DFT results

Crystal & Space group & Method & Result \\
\hline
(001) Ta$_{2}$As surface & #129 & r²SCAN+rVV10 & WF 4.87 eV \\
(310) MgLu$_{2}$O$_{4}$ surface & #227 & r²SCAN & surface energy per unit area 1.40 J/m2 \\